Simulation summary

BaPb2S3 [P-3m1] by AM05 (remark: doubtful) => directional harmonic mean hole mass ⟨1/m_h*⟩⁻¹ 0.281 m0